K4SSe [P4/mmm]
functional: r2SCAN meta-GGA
E_f: -1.28 eV per atom

NiCuZnAl [P4mm]
functional: MS-PBEl
E_f: -0.34 eV per atom